Simulation summary

the reaction Ru(CO)5* → Ru(CO)4* + CO* on Ru(0001) precovered with 5.0 O per nm², 1.59 nm² cell by harmonic transition-state theory on rev-vdW-DF2 (remark: this method missed its lab check on clean surfaces' barriers; may be too fast, as any rise to the separated fragments isn't counted) => log10 of the reactive uptake coefficient at 300 °C, excluding site blocking by the layer 0.0
the reaction CH3CH(CH3)OH* → CH3C(CH3)OH* + H* on Rh(111) precovered with 3.0 CH2CHCH2 per nm², 1.01 nm² cell by harmonic transition-state theory on RPBE//rev-vdW-DF2 (remark: may be too fast, as any rise to the separated fragments isn't counted) => log10 of the reactive uptake coefficient at 300 °C, excluding site blocking by the layer -22.5
the reaction chd* → cyclo[CH2CHCHCHCHCH]* + H* on Mo(110) precovered with 3.6 PF3 per nm², 1.12 nm² cell, chd: 1,3-cyclohexadiene by harmonic transition-state theory on optB88-vdW//rev-vdW-DF2 (remark: the same calculation in rev-vdW-DF2 missed its lab check on clean surfaces' barriers; any barrier to entering the layer is left out; may be too fast, as any rise to the separated fragments isn't counted) => log10 of the reactive uptake coefficient at 300 °C, excluding site blocking by the layer 0.0
the reaction Ir(EtCp)(chd)* → Ir(EtCp)* + chd* on Ir(111) precovered with 5.6 NH per nm², 1.61 nm² cell, chd: 1,3-cyclohexadiene by harmonic transition-state theory on RPBE//rev-vdW-DF2 (remark: the surface itself rearranges; counts from the reactant's rearranged layer; the top may be too high, as its layer is in a higher form than the reactant's; the search may have missed a lower arrangement of the layer; DFT didn't follow the whole path; may be too fast, as any rise to the separated fragments isn't counted) => log10 of the reactive uptake coefficient at 300 °C, excluding site blocking by the layer -31.5